According to HSE06 + spin-orbit coupling, the interface of ZnSe with Ga$_{0.5625}$Al$_{0.4375}$As, strained to GaAs (110) has a valence band offset of the first layer with respect to the second layer of -0.777 eV, a calculated bandgap of the first layer of 2.32 eV and a calculated bandgap of the second layer of 1.92 eV. According to HSE06 + spin-orbit coupling, the interface of Ga0.8125Al0.1875N with Ga0.125Al0.875N, strained to Ga0.8125Al0.1875N (0001) (remark: this method failed a lab check: barrier for holes) has a valence band offset of the first layer with respect to the second layer of 0.389 eV. At the HSE06 + spin-orbit coupling level, the interface of ZnO with Zn$_{0.875}$Mg$_{0.125}$O, strained to Cd$_{0.125}$Zn$_{0.875}$O (10$\bar{1}$0) (remark: this method failed a lab check: barrier for holes) shows a valence band offset of the first layer with respect to the second layer of 0.0911 eV. At the a dielectric-dependent hybrid + spin-orbit coupling level, KTaO3/SrHf0.75Ti0.25O3 on KTaO3(001) shows a valence band offset of the first layer with respect to the second layer of -0.0239 eV, a calculated bandgap of the first layer of 3.77 eV and a calculated bandgap of the second layer of 4.92 eV. According to HSE06 + spin-orbit coupling, the interface of AlSb with CdSe, strained to AlSb (110) has a valence band offset of the first layer with respect to the second layer of 1.16 eV, a calculated bandgap of the first layer of 1.54 eV and a calculated bandgap of the second layer of 1.34 eV. At the HSE06 + spin-orbit coupling level, the interface of Ga$_{0.1875}$Al$_{0.8125}$N with Ga$_{0.4375}$Al$_{0.5625}$N, strained to AlN (0001) (remark: this method failed a lab check: barrier for holes) shows a valence band offset of the first layer with respect to the second layer of -0.271 eV. At the a dielectric-dependent hybrid + spin-orbit coupling level, the interface of AgTaO3 with Pb0.5Ba0.5TiO3, strained to Pb0.5Ba0.5TiO3 (001) shows a valence band offset of the first layer with respect to the second layer of -0.384 eV, a calculated bandgap of the first layer of 3.28 eV and a calculated bandgap of the second layer of 2.55 eV. At the a dielectric-dependent hybrid + spin-orbit coupling level, the interface of BaTi$_{0.5}$Hf$_{0.5}$O$_{3}$ with BaSnO$_{3}$, strained to BaSnO$_{3}$ (001) shows a valence band offset of the first layer with respect to the second layer of 0.449 eV, a calculated bandgap of the first layer of 4.13 eV and a calculated bandgap of the second layer of 3.03 eV.